{"compound": "bond scission of adsorbed AlHCl that gives AlH* and Cl* on iridium (111)", "method": "harmonic transition-state theory on rev-vdW-DF2", "remark": "this method missed its lab check on barriers; a bond is so stretched that an adsorbate may be little more than its pieces; the barrier may be far too high, as the path may not begin at the reactant's lowest pose", "log10 of the forward rate constant in s⁻¹ (200 °C)": -1.9, "log10 of the forward rate constant in s⁻¹ (300 °C)": 0.7, "log10 of the forward rate constant in s⁻¹ (400 °C)": 2.4}